ferroelectric o-phase (Pca21) Hf0.5Zr0.5O2 (001) layer between two grounded W (110) contacts, 8 cation planes thick, ordered alloy, bcc W strained to fit the film, abrupt single-domain model, polarization relative to cubic fluorite, Ta replacing the metal in the top electrode's first plane, P pointing toward the top interface / r2SCAN+rVV10 (remark: not checked against measurements) / out-of-plane polarization Pz of the film's central structure, evaluated at zero field with cubic fluorite as the reference: 53.5 μC/cm² / electric displacement at the centre of the film: 53.3 μC/cm² / out-of-plane strain ε33 at the film's midplane (reference: bulk at the same in-plane lattice): -0.1 % / average out-of-plane polar off-centering of cations relative to anions in the bulk: 0.29 Å
vapor-phase conversion of TiH2F2 and BH3 into TiH3F and BH2F by exchange of ligands / ωB97X-D3(BJ) / internuclear separation of the reacting Ti–F bond in the first reactant: 1.74 Å / Ti-F Mayer BO (reacting bond, reactant 1): 0.98 / Hirshfeld charge of Ti in the first reactant: 0.68 e / B–H interatomic distance for the bond undergoing reaction in the second reactant: 1.20 Å / Mayer bond order of the reacting B-H bond in the second reactant: 0.98 / Hirshfeld charge on B in the second reactant: 0.18 e